Computed values

thermal ALD of ScSi on Sc/Si-terminated ScSi(010) (axes c < a < b) from Sc(N(CH3)2)3, then SiHCl3, then H2, doses: 10 Pa for 2 s then 100 Pa for 10 s then 100 Pa for 10 s, with 5 s purges
functional: a mean-field microkinetic model on r²SCAN+rVV10//rev-vdW-DF2 (worse than guessing on published processes)
remark: this model missed its lab check; the model has no silicide that is richer in Si; growth from the precursor alone may be false; the model has no sink for the precursor's carbon, so any that stays limits growth; some by-products' volatility is assumed; no growth of ScSi, with solid SiC favoured; that may be false, as this functional puts deposition too far uphill
net GPC (Sc, 100 °C): 0.00 atoms/nm²
net GPC (Sc, 200 °C): 0.00 atoms/nm²
net GPC (Sc, 300 °C): 0.00 atoms/nm²